Na2UO4 (sodium monouranate) in Pbam, #55, [010], [100] shear strain component = +3%
functional: HSE06 hybrid DFT
calculated E_g: 3.85 eV